DFT results

crystal, space group, functional, largest atomic moment [μB], magnetisation [T], lead of parallel spins over the best other order [meV per magnetic atom]
cubic WP2O7, Pa-3, r2SCAN+U, 0.96, 0.00, -1